First-principles data

Formula	Symmetry	Case	Theory	Remark	Result
Ir<sub>3</sub>Ta	R-3m, No. 166	-	LDA	doubtful: it includes the strain energy of another functional's geometry	structural energy difference relative to the Pm-3m form 3.55 meV/atom
LaSb	F-43m	-	PBEsol	-	structural energy difference relative to the Pm-3m form 410.7 meV/atom
KTaO3	R-3	-	RPA@r²SCAN	-	structural energy difference relative to the Pm-3m form 56.05 meV/atom
HfPbS<sub>3</sub>	R3c, No. 161	-	AM05	doubtful: it includes the strain energy of another functional's geometry	structural energy difference relative to the Pm-3m form -189.7 meV/atom
NbAl3	Pmm2	-	HSE06	doubtful: it includes the strain energy of another functional's geometry	structural energy difference relative to the Pm-3m form 19.03 meV/atom
Sc<sub>3</sub>MgO	Cmmm, No. 65	-	vdW-DF3-opt2	doubtful: it includes the strain energy of another functional's geometry	structural energy difference relative to the Pm-3m form 18.03 meV/atom
lithium nitride	P6/mmm, No. 191	-	RPA@r²SCAN	-	structural energy difference relative to the Pm-3m form -8.98 meV/atom
samarium nickelate	Pm-3m, No. 221	started as P4/mmm	PBEsol	doubtful: the cell's symmetry or starting geometry may have kept it from a lower structure	structural energy difference relative to the Pm-3m form 0.00 meV/atom
B1 uranium arsenide	-	-	PBEsol	-	structural energy difference relative to the Pm-3m form -104.7 meV/atom; VRH Poisson's ratio 0.334
CsMgF3	Pm-3m	started as P4/mbm	PBEsol	-	structural energy difference relative to the Pm-3m form 0.00 meV/atom
Fe<sub>3</sub>As	P6<sub>3</sub>/mmc, No. 194	-	LDA	doubtful: it includes the strain energy of another functional's geometry	structural energy difference relative to the Pm-3m form -43.09 meV/atom
orthorhombic cesium lead bromide	Pnma, No. 62	-	PBEsol+D3(BJ)	doubtful: it includes the strain energy of another functional's geometry	structural energy difference relative to the Pm-3m form -48.64 meV/atom